Computed values

* the gas-phase dissociative ionization e⁻ + InFBr → InBr + F⁺ + 2 e⁻: ωB97M-V//ωB97X-D3(BJ) (remark: not checked against measurements) thermodynamic threshold (T = 0 K) 20.20 eV
* Ru_5/graphene, energetically best arrangement flat on the substrate: r2SCAN+rVV10 closest Ru···Ru contact within the cluster 2.28 Å, closest contact with a surface C atom 2.13 Å, cluster net charge from Bader analysis 0.99 e, net spin magnetisation of the cluster by Hirshfeld partitioning 2.1 Bohr magnetons, adhesion energy relative to the free cluster frozen in its supported geometry (positive = bound) 2.63 eV